Calculated properties

Sr3MgOs2O9 (space group P-3m1, #164)
functional: DFT-r2SCAN
separation of the two highest valence bands in the VBM spin channel: 0.04 eV